Calculated properties

DFT-r2SCAN run on Rb₃TeBr in P4/nmm, no. 129 finished: mean atomic volume = 45.7 Å³ per atom
DFT-r2SCAN run on ThPtGe in P6₃mc, no. 186 finished: mean atomic volume = 21.9 Å³ per atom
DFT-r2SCAN run on VSiF₆ in Fm3̄m, no. 225 finished: mean atomic volume = 13.3 Å³ per atom
r2SCAN+rVV10 run on Li₂SrAs in P4/nmm, no. 129 finished: mean atomic volume = 24.4 Å³ per atom
r2SCAN+rVV10 run on KCaBi in P63/mmc finished: mean atomic volume = 33.1 Å³ per atom
r2SCAN+rVV10 run on scheelite-type RbReO₄ finished: mean atomic volume = 18.1 Å³ per atom
DFT-PBE run on YNiSi₂ in Cmcm, no. 63 finished: mean atomic volume = 16.4 Å³ per atom
r2SCANh run on CdZnS₂ in I4̄2d, no. 122 finished: mean atomic volume = 22.2 Å³ per atom
DFT-r2SCAN run on Ir₃Te₆I₂ in R3̄, no. 148 finished: mean atomic volume = 26.2 Å³ per atom
r2SCAN+rVV10 run on Cs₂ScInBr₆ in Fm3̄m, no. 225 finished: mean atomic volume = 37.2 Å³ per atom
DFT-r2SCAN run on Pd₂AuBi in Fm3̄m, no. 225 finished: mean atomic volume = 18.2 Å³ per atom
DFT-r2SCAN run on LiLuSn₂N₄ in P2/m, no. 10 finished: mean atomic volume = 12.0 Å³ per atom